Simulation summary

Calculations on the Zn_{Al}–Ti_{Al} pair in aluminum nitride (AlN) (charge -1, spin 1/2, about Cs symmetry, nucleus: Al with 4 N at 1.84 to 1.90 Å, 3.12 Å from the atom with the most spin, mean of 2 alike) with DD-PBE0 on HSE06 geometries yield a quadrupole coupling eQVzz/h of ²⁷Al of 3.33 MHz and a net spin on the atom (in its Voronoi cell) of 0.002 electrons.
Calculations on the N_{O}–Hf_{Al} pair in α-aluminum oxide in R-3c (charge +1, spin 1/2, about C1 symmetry, nucleus: Al with 5 O at 1.81 to 2.04 Å and 1 N at 1.93 Å, 1.93 Å from the atom with the most spin) with HSE06 (remark: the sign means little, as η is near 1) yield a quadrupole coupling eQVzz/h of ²⁷Al of 4.29 MHz and a field-gradient asymmetry η of 0.94.